According to HSE06@PBE, neutral $\mathrm{V_{S}}$ in a sheet of ordered SnSe$_{0.5}$S$_{1.5}$ (36-atom host supercell) (remark: doubtful) has an EA of 5.0 eV. At the HSE06@PBE level, Cd substituting for Zn (site 2 of 6) in Zn6S5Se [P3m1] (1 in 18) shows a calculated widest band gap in the vicinity of the Fermi level of 2.474 eV and a calculated electronic gap between occupied and empty levels of 2.474 eV. According to PBEsol, a (0001)-cut slab of Ni (roughly 12 angstroms thick) has a calculated E$_{g}$ of 0.0 eV. According to PBE, PtNi$_{4}$Al$_{5}$(110) [P4/mmm] (8.2 Å thick) has a DOS within ~0.2 eV of E$_{F}$ of 0.465 states/eV per atom. At the rev-vdW-DF2 level, neutral $\mathrm{V_{Cr}}$ in MoCrTe$_{4}$ [P$\bar{6}$m2] (24-atom cell, chemical potentials of the pure elements) shows a defect formation enthalpy ΔH$_{f}$ of 0.9 eV. At the PBE level, ferroelectric LiTaO$_{3}$(11$\bar{2}$0) [R3c] (7.8 Å thick) shows a γ$_{surf}$ of 1.3 J/m². According to RPBE, Ag3Pd [Pm-3m] (remark: doubtful: it includes the strain energy of another functional's geometry) has a heat of formation of 0.0 eV per atom. At the PET-OMAD-S (machine-learned potential) level, a sheet of Sn2SiGeSe8 shows a mixing enthalpy ΔH$_{mix}$ with respect to SnGeSe$_{4}$ and SnSiSe$_{4}$ in the same 2D structure of -0.534 meV atom⁻¹. According to PBEsol, GaVC2 [P3m1] has a minimum optical phonon frequency ω$_{min}$ at the Γ point (imaginary modes negative) of 68.54 cm⁻¹. According to rev-vdW-DF2, an isolated sheet of 3R-MoTe$_{2}$ (1-layer-thick film) has a cleavage energy of 0.4 J/m². According to PBE, ZrGe [Pnma] has a volume per atom of 19 Å3/atom. At the PBE+D3 level, CdInAlO$_{4}$(11$\bar{2}$0) [R3m] (5.0 Å thick) shows a calculated direct band gap of 1.092 eV. At the r²SCAN level, ordered Si$_{0.5}$Ge$_{0.5}$ [C2/c] shows a DOS within ~0.2 eV of E$_{F}$ of 0.086 states/eV per atom. At the LDA level, S substituting for Se in trigonal Se [P3221] (1 in 27) shows a calculated widest band gap in the vicinity of the Fermi level of 0.354 eV and a calculated electronic gap between occupied and empty levels of 0.354 eV. In experiments on undoped Se (P3121), the band gap is 1.8 eV (298 K). At the SevenNet-l3i5 (machine-learned potential) level, TiMo(010) [Cmmm] (13.9 Å thick) shows a γ$_{surf}$ of 1.9 J/m². According to PBE, vacancy-ordered double perovskite Rb$_{2}$SnBr$_{6}$ has a unit cell dimension a of 11.00 angstrom. Measurements on it find a = 10.6 Å (J1_1 (K2PtCl6 type), diffraction). At the PBE level, $\mathrm{Bi_{Mo}}$ (next to 6 Te) in MoSeTe [P$\bar{6}$m2] (1 of 8 replaced) (remark: doubtful: it includes the strain energy of another functional's geometry) shows a ΔE$_{sub}$ of 3.7 eV. At the WC level, the (100) surface of YGaAlN3 [P21] (15.3 Å film) shows an EA of 1.4 eV. At the PBEsol level, a neutral Sc vacancy (site 1 of 2) in Sc3In2N5 [R-3m] (30-atom cell) (remark: doubtful: the moment doesn't fit the electron count, so bands are partly filled on this k-mesh) shows a total magnetic moment per cell of 2.009 Bohr magnetons and a max. atomic spin moment m$_{s}$ of 0.195 Bohr magnetons. According to PBEsol, YAlO$_{3}$(11$\bar{2}$0) [R$\bar{3}$c] (7.9 Å thick) has a nearest-neighbor distance averaged over all atoms of 1.929 angstrom, a slab thickness between the outermost nuclei of 7.137 angstrom and a shortest interatomic distance d$_{min}$ of 1.822 angstrom. At the optB88-vdW level, $\mathrm{P_{O}}$ (site 6 of 6) in ordered In$_{0.5}$Ga$_{1.5}$O$_{3}$ [Cm] (1 of 18 replaced) shows a total magnetic moment per cell of 1 Bohr magnetons and a max. atomic spin moment m$_{s}$ of 0.344 Bohr magnetons. According to PW91, Ta$_{2}$W$_{3}$C$_{2}$N$_{3}$ [P3m1] has a DOS within ~0.4 eV of E$_{F}$ of 0.175 states/eV per atom. At the HSE06 level, diamond-cubic Ge(111) (13.3 Å film with H-terminated surfaces) shows a calculated E$_{g}$ of 0.9 eV. At the PBE+D3(BJ) level, neutral $\mathrm{Mo_{i}}$ in MoReS$_{2}$Se$_{2}$ [P1] (24-atom cell, chemical potentials of the pure elements) (remark: doubtful: the cells may differ in a second way, such as a distortion that only some of them made, so their differences needn't come from the stated change) shows a defect formation enthalpy ΔH$_{f}$ of 2.0 eV.